| Compound | Space group | Theory | Remark | E_f [eV per atom] |
|---|---|---|---|---|
| Ag₂CuInS₄ | I4̄, no. 82 | LDA | doubtful: it includes the strain energy of another functional's geometry | -0.31 |
| Mo₃W₃Ir₄Ni₂ | Imm2, no. 44 | BEEF-vdW | doubtful: it includes the strain energy of another functional's geometry | -0.04 |